Simulation summary

HSE06 on r²SCAN+rVV10 geometries gives a freestanding (001)-oriented tetragonal HfO2 (P42/nmc) thin film with a thickness of 6 cation layers (orientation given for a 3.6 × 3.6 × 5.2 Å bulk cell, each surface carrying 2 adsorbed NH3 per 25 Å²) (remark: not checked against measurements; the bare film is only metastable; it may have no barrier to the lower form; only metastable) a mean NH3 uptake energy per molecule, relative to the adsorbate-free film (negative if downhill) of -0.535 eV.
PBEsol on r²SCAN+rVV10 geometries predicts that a freestanding Hf0.5Zr0.5O2 membrane with (010) faces and 6 cation layers, derived from the polar oIII polymorph (Pca2_1) (polar c axis, alternating Hf/Zr planes, 2 × (O → NH) per 27 Å² surface cell on each side) (remark: not checked against measurements; the bare film is only metastable) has a reaction energy relative to the bare film per O replaced by NH, with NH3 consumed and H2O released (negative if favorable) of 0.781 eV.
r²SCAN+rVV10 gives a freestanding ZrO2 membrane with (001) faces and 6 cation layers, derived from the polar oIII polymorph (Pca2_1) (polarization axis c, +1.5% applied biaxial strain, 1 OH⁻ bound to the positively poled surface and as many H⁺ to the negatively poled one per 27 Å² cell) (remark: not checked against measurements; rough, as the bare film leaves this phase) a reaction energy ΔE per +/− charge pair deposited on the surfaces of the adsorbate-free slab, with H2O as reactant (negative if downhill) of -1.173 eV.
r²SCAN+rVV10 gives an unsupported w-AlN(0001) film (P6_3mc, 2 cation layers) (OH⁻/H⁺ adsorbed on the positive/negative polar surface, 3 of each per 2×2 supercell of area 33 Å²) (remark: not checked against measurements; it may have no barrier to the lower form; rough, as the bare film leaves this phase; only metastable) a reaction energy ΔE per +/− charge pair deposited on the surfaces of the adsorbate-free slab, with H2O as reactant (negative if downhill) of -2.025 eV.